Simulation summary

Al8P7As in Cm by DFT-PBEsol => average volume per atom 21.3 Å³/atom
PdSi in Pmmn by DFT-PBE => D(E_F) 0.244 states/eV per atom, mean Fermi speed 7.286 10⁵ m/s